First-principles data

1. KTlNbCl₆ (space group P3̄1c, no. 163): r2SCAN+rVV10 cell volume per atom 30 Å³ per atom
2. WPt₁₂In₃ (space group P4/mmm, no. 123): r2SCAN cell volume per atom 16 Å³ per atom
3. NaTlUS₃ (space group P2₁/m, no. 11): r2SCAN+rVV10 cell volume per atom 25 Å³ per atom
4. Ba₆AsSe₂Cl₃ (space group C2/m, no. 12): r2SCAN+rVV10 cell volume per atom 34 Å³ per atom